Task: estimate the DFT-r2SCAN result for hexagonal SiC (4H, P6₃mc) with 1.3×10²¹ In atoms/cm³ occupying 2.78% of the C positions (periodic array of neutral dopants, site beside 4 Si (hexagonal), at the undoped r2SCAN lattice, a competing form, moved to the site beside 4 Si (quasi-cubic), site symmetry 3m) (remark: not checked against measurements).
Answer: energy relative to the preferred configuration with 3m site symmetry 0.10 eV, average first-shell distance around indium 2.268 Å, minimum nearest-neighbor bond length d_min of In 2.245 Å, largest first-shell In–neighbor separation 2.276 Å, distance of In from the ideal lattice position 0.07 Å and mag. moment/dopant 0.72 μ_B

Task: estimate the DFT-r2SCAN result for 4H-SiC (P63mc) with Ge on 1.56% of the C sites (7.6×10²⁰ cm⁻³) (periodic array of neutral dopants, site beside 4 Si (quasi-cubic), at the undoped r2SCAN lattice, a competing form, moved to the site beside 4 Si (hexagonal), site symmetry 3m) (remark: not checked against measurements).
Answer: energy relative to the preferred configuration with 3m site symmetry 0.01 eV, average first-shell distance around germanium 2.160 Å, minimum nearest-neighbor bond length d_min of Ge 2.156 Å, largest first-shell Ge–neighbor separation 2.174 Å and distance of Ge from the ideal lattice position 0.00 Å

Q: What does DFT-r2SCAN give for hexagonal SiC (4H, P6₃mc) with 1.0×10²¹ As atoms/cm³ occupying 2.08% of the Si positions (periodic array of neutral dopants, site beside 4 C (quasi-cubic), at the undoped r2SCAN lattice, a competing form, moved to the site beside 4 C (hexagonal), site symmetry 3m) (remark: not checked against measurements)?
A: The energy relative to the preferred configuration with 3m site symmetry is 0.03 eV, the average first-shell distance around arsenic is 1.932 Å, the minimum nearest-neighbor bond length d_min of As is 1.930 Å, the largest first-shell As–neighbor separation is 1.940 Å and the distance of As from the ideal lattice position is 0.01 Å.

Q: What does DFT-r2SCAN give for InGaZnO4 (R3m) with Se on 6.25% of the O sites (3.1×10²¹ cm⁻³) (crystal with Ga and Zn in separate layers, periodic array of neutral dopants, site beside 1 Ga and 3 Zn, at the undoped r2SCAN lattice, a competing form, moved to the site beside 1 Zn and 3 In, site symmetry 3m) (remark: not checked against measurements)?
A: The energy relative to the preferred configuration with 3m site symmetry is 0.08 eV, the average first-shell distance around selenium is 2.417 Å, the minimum nearest-neighbor bond length d_min of Se is 2.204 Å, the largest first-shell Se–neighbor separation is 2.488 Å and the distance of Se from the ideal lattice position is 0.28 Å.

Task: estimate the DFT-r2SCAN result for hexagonal SiC (4H, P6₃mc) containing 7.6×10²⁰ Sn atoms/cm³ in place of 1.56% of the Si atoms (periodic array of neutral dopants, site beside 4 C (hexagonal), at the undoped r2SCAN lattice, a competing form, moved to the site beside 4 C (quasi-cubic), site symmetry 3m) (remark: not checked against measurements).
Answer: energy relative to the preferred configuration with 3m site symmetry 0.04 eV, average first-shell distance around tin 2.085 Å, minimum nearest-neighbor bond length d_min of Sn 2.084 Å, largest first-shell Sn–neighbor separation 2.087 Å and distance of Sn from the ideal lattice position 0.01 Å

Task: estimate the DFT-r2SCAN result for hexagonal SiC (4H, P6₃mc) containing 3.8×10²⁰ N atoms/cm³ in place of 0.781% of the C atoms (periodic array of neutral dopants, site beside 4 Si (hexagonal), at the undoped r2SCAN lattice, a competing form, moved to the site beside 4 Si (quasi-cubic), site symmetry 3m) (remark: not checked against measurements).
Answer: energy relative to the preferred configuration with 3m site symmetry 0.03 eV, average first-shell distance around nitrogen 1.913 Å, minimum nearest-neighbor bond length d_min of N 1.912 Å, largest first-shell N–neighbor separation 1.913 Å and distance of N from the ideal lattice position 0.00 Å

Q: What does DFT-r2SCAN give for hexagonal SiC (4H, P6₃mc) with 3.0×10²¹ P atoms/cm³ occupying 6.25% of the C positions (periodic array of neutral dopants, site beside 4 Si (hexagonal), at the undoped r2SCAN lattice, a competing form, moved to the site beside 4 Si (quasi-cubic), site symmetry 3m) (remark: not checked against measurements)?
A: The energy relative to the preferred configuration with 3m site symmetry is 0.07 eV, the average first-shell distance around phosphorus is 2.145 Å and the distance of P from the ideal lattice position is 0.02 Å.

Task: estimate the DFT-r2SCAN result for 4H-SiC (P63mc) with Ge on 2.78% of the C sites (1.3×10²¹ cm⁻³) (periodic array of neutral dopants, site beside 4 Si (quasi-cubic), at the undoped r2SCAN lattice, a competing form, moved to the site beside 4 Si (hexagonal), site symmetry 3m) (remark: not checked against measurements).
Answer: energy relative to the preferred configuration with 3m site symmetry 0.02 eV, average first-shell distance around germanium 2.151 Å, minimum nearest-neighbor bond length d_min of Ge 2.145 Å, largest first-shell Ge–neighbor separation 2.168 Å and distance of Ge from the ideal lattice position 0.01 Å

Q: What does DFT-r2SCAN give for hexagonal SiC (4H, P6₃mc) with 1.0×10²¹ Sb atoms/cm³ occupying 2.08% of the Si positions (periodic array of neutral dopants, site beside 4 C (hexagonal), at the undoped r2SCAN lattice, a competing form, moved to the site beside 4 C (quasi-cubic), site symmetry 3m) (remark: not checked against measurements)?
A: The energy relative to the preferred configuration with 3m site symmetry is 0.01 eV, the average first-shell distance around antimony is 2.062 Å, the minimum nearest-neighbor bond length d_min of Sb is 2.061 Å, the largest first-shell Sb–neighbor separation is 2.063 Å and the distance of Sb from the ideal lattice position is 0.01 Å.

Q: What does DFT-r2SCAN give for hexagonal SiC (4H, P6₃mc) with 1.3×10²¹ As atoms/cm³ occupying 2.78% of the C positions (periodic array of neutral dopants, site beside 4 Si (hexagonal), at the undoped r2SCAN lattice, a competing form, moved to the site beside 4 Si (quasi-cubic), site symmetry 3m) (remark: not checked against measurements)?
A: The energy relative to the preferred configuration with 3m site symmetry is 0.03 eV, the average first-shell distance around arsenic is 2.189 Å, the minimum nearest-neighbor bond length d_min of As is 2.186 Å, the largest first-shell As–neighbor separation is 2.197 Å and the distance of As from the ideal lattice position is 0.03 Å.

Q: What does DFT-r2SCAN give for c-Si (Fd-3m) at a substitutional N doping level of 7.7×10²⁰ cm⁻³ (atomic fraction 1.56%) (periodic array of neutral dopants, at the undoped r2SCAN lattice, a competing form, site symmetry -43m) (remark: not checked against measurements)?
A: The energy relative to the preferred configuration with 3m site symmetry is 0.18 eV, the average first-shell distance around nitrogen is 2.043 Å and the distance of N from the ideal lattice position is 0.00 Å.

Task: estimate the DFT-r2SCAN result for hexagonal SiC (4H, P6₃mc) with 3.0×10²¹ Ge atoms/cm³ occupying 6.25% of the C positions (periodic array of neutral dopants, site beside 4 Si (hexagonal), at the undoped r2SCAN lattice, a competing form, moved to the site beside 4 Si (quasi-cubic), site symmetry 3m) (remark: not checked against measurements).
Answer: energy relative to the preferred configuration with 3m site symmetry 0.04 eV, average first-shell distance around germanium 2.116 Å, minimum nearest-neighbor bond length d_min of Ge 2.110 Å, largest first-shell Ge–neighbor separation 2.133 Å and distance of Ge from the ideal lattice position 0.08 Å